DFT results

Compound & Case & Functional & Remark & Stable charge with the Fermi level at the VBM of amorphous In3GaZn2O8 [e] & Stable charge with the Fermi level at the CBM of amorphous In3GaZn2O8 [e] \\
\hline
In on Hf's site near the interface of amorphous HfO2 on amorphous In3GaZn2O8 & 0.7 Å into the amorphous HfO2 from interface 2, at a site bonded to 8 O & DFT-r2SCAN & one site in one model; shallow levels aren't counted; includes a wider rearrangement of the stack & 1 & -1 \\